We ran r²SCAN on trigonal Se (remark: doubtful: it includes the strain energy of another functional's geometry) and found that its relative total energy (C2/m phase taken as zero) is -222.2 meV/atom.